hexagonal TaGe2(0001)/trigonal Te(10-10) stack by r2SCAN+rVV10 with HSE06 band edges (remark: this method failed a lab check: a barrier's change between two metals on one substrate) -> n-type SBH 0.34 eV, p-type SBH 0.07 eV
P-6m2 NbN(10-11) on R-3m MgAl2Se4(0001) by r2SCAN+rVV10 with HSE06 band edges (remark: this method failed a lab check: a barrier's change between two metals on one substrate) -> n-type SBH 0.03 eV, p-type SBH 1.93 eV
tetragonal Ti3Ge(100)/HfO2(100) [Pca21] stack by r2SCAN+rVV10 with HSE06 band edges (remark: this method failed a lab check: a barrier's change between two metals on one substrate) -> n-type SBH 1.44 eV, p-type SBH 4.60 eV
Er3Si5 on Si(110), with segregated Mg by r2SCAN with HSE06 band edges (remark: this method failed its lab check; 4f levels left out) -> n-type SBH 0.52 eV, p-type SBH 0.60 eV
Pd on ZnTe(110) by r2SCAN with HSE06 band edges (remark: this method failed a lab check: a barrier's change between two contacts on one III–V crystal; this method failed a lab check: a barrier's change between two nitrides or other such compounds on Si or Ge) -> n-type SBH 1.28 eV, p-type SBH 0.68 eV
Fd-3m YPt2(110) on F-43m BP(110) by r2SCAN+rVV10 with HSE06 band edges (remark: this method failed a lab check: a barrier's change between two metals on one substrate) -> n-type SBH 1.38 eV, p-type SBH 0.57 eV
P4/mmm NbIr(100) on C2/m Al2O3(100) by r2SCAN+rVV10 with HSE06 band edges (remark: this method failed a lab check: a barrier's change between two metals on one substrate) -> n-type SBH 1.40 eV, p-type SBH 5.23 eV
c-BN(110) contacted by HfNi2Si2 by r2SCAN with HSE06 band edges (remark: this method failed its lab check) -> n-type SBH 2.90 eV, p-type SBH 2.88 eV
CdSe(10-10) contacted by YC2 by r2SCAN with HSE06 band edges (remark: this method failed its lab check) -> n-type SBH -0.42 eV, p-type SBH 1.83 eV
a-Y2O3 on a Ga2AsP substrate by r2SCAN with hybrid band edges (remark: a learned potential made the glass; this method failed its lab check) -> conduction band offset (barrier for electrons) 1.359 eV, valence band offset (barrier for holes) 2.289 eV
Fm-3m DyH2(111) on R-3m RbLaO2(0001) by r2SCAN+rVV10 with HSE06 band edges (remark: this method failed a lab check: a barrier's change between two metals on one substrate; 4f levels left out) -> n-type SBH 4.01 eV, p-type SBH 0.73 eV
a-B0.9Dy0.1O1.5 on a 4H-SiC substrate by r2SCAN with hybrid band edges (remark: a learned potential made the glass; this method failed a lab check: barrier for electrons; 4f levels left out) -> conduction band offset (barrier for electrons) 3.117 eV
SiGe(001) contacted by HfB2 by r2SCAN with HSE06 band edges (remark: this method failed its lab check) -> n-type SBH 0.66 eV, p-type SBH 0.37 eV
SrGe on AlGaSb2(110) by r2SCAN with HSE06 band edges (remark: this method failed its lab check) -> n-type SBH 0.49 eV, p-type SBH 0.35 eV
Fm-3m Ag(100) on Ima2 Ba2In2O5(100) by r2SCAN+rVV10 with HSE06 band edges (remark: this method failed a lab check: a barrier's change between two metals on one substrate) -> n-type SBH 1.18 eV, p-type SBH 1.00 eV
bismuth impurity on the Si site at the C49 TiSi2(021)/Si(110) interface, 1.19 x 10^14 cm^-2 by DFT (r2SCAN) (remark: an idealized interface; this method failed its lab check) -> electron Schottky barrier height 0.29 eV, p-type Schottky barrier height 0.49 eV
P63/mmc Ru(0001) on Pm-3m KZnF3(110) by r2SCAN+rVV10 with HSE06 band edges (remark: this method failed a lab check: a barrier's change between two metals on one substrate) -> n-type SBH 2.44 eV, p-type SBH 3.94 eV
monolayer phosphorene on Pb(111) by r2SCAN+rVV10 with HSE06 band edges (remark: this method failed a lab check: a barrier's change between two contacts, against spectra) -> n-type SBH 0.358 eV, p-type SBH 1.159 eV
hexagonal Ti2GaC(0001)/cubic Cu3NbSe4(110) stack by r2SCAN+rVV10 with HSE06 band edges (remark: this method failed a lab check: a barrier's change between two metals on one substrate) -> n-type SBH 0.62 eV, p-type SBH 1.53 eV
SiGe(001) contacted by TaPt2 by r2SCAN with HSE06 band edges (remark: this method failed its lab check) -> n-type SBH 0.79 eV, p-type SBH 0.24 eV
6H-SiC(000-1) contacted by ZrPt3 by r2SCAN with HSE06 band edges (remark: this method failed its lab check) -> n-type SBH 0.81 eV, p-type SBH 2.10 eV
cubic V3Si(110)/cubic K2S(111) stack by r2SCAN+rVV10 with HSE06 band edges (remark: this method failed a lab check: a barrier's change between two metals on one substrate) -> n-type SBH 0.38 eV, p-type SBH 2.97 eV
hexagonal Nb4AlC3(0001)/cubic MnSe(100) stack by r2SCAN+rVV10 with HSE06 band edges (remark: this method failed a lab check: a barrier's change between two metals on one substrate) -> n-type SBH 0.66 eV, p-type SBH 1.54 eV
AlGaN2(000-1) contacted by VPt3 by r2SCAN with HSE06 band edges (remark: this method failed its lab check) -> n-type SBH 2.28 eV, p-type SBH 1.90 eV
F-terminated diamond(001) contacted by VB by r2SCAN with HSE06 band edges (remark: this method failed its lab check) -> n-type SBH 1.56 eV, p-type SBH 3.73 eV
CdTe(110) contacted by PdSb2 by r2SCAN with HSE06 band edges (remark: this method failed its lab check) -> n-type SBH 0.58 eV, p-type SBH 0.66 eV
Si(001) contacted by PtSi, with W segregation by r2SCAN with HSE06 band edges (remark: this method failed its lab check) -> n-type SBH 0.55 eV, p-type SBH 0.57 eV
3C-SiC(001) contacted by Nb3Os by r2SCAN with HSE06 band edges (remark: this method failed its lab check) -> n-type SBH 0.70 eV, p-type SBH 1.52 eV
single-layer GaTe in contact with In(101) by r2SCAN+rVV10 with HSE06 band edges (remark: this method failed a lab check: a barrier's change between two contacts, against spectra) -> n-type SBH 0.415 eV, p-type SBH 1.708 eV
GaSb(110) contacted by Al by r2SCAN with HSE06 band edges (remark: this method failed a lab check: a barrier's change between two contacts on one III–V crystal; this method failed a lab check: a barrier's change between two nitrides or other such compounds on Si or Ge) -> n-type SBH 0.40 eV, p-type SBH 0.14 eV [measured: Al on GaSb: Schottky barrier for electrons 0.6 eV (300 K, n-type; average where reported values spread)]
Au(001) on ZnO(11−20) (wurtzite structure) by r2SCAN+rVV10 with HSE06 band edges -> n-type SBH 0.54 eV [measured: Au on ZnO: Schottky barrier for electrons 0.68 eV (298 K, ideality factor 2.68, film on Si, I-V)]
GaN(10-10) contacted by ScZn12 by r2SCAN with HSE06 band edges (remark: this method failed its lab check) -> n-type SBH 1.11 eV, p-type SBH 2.04 eV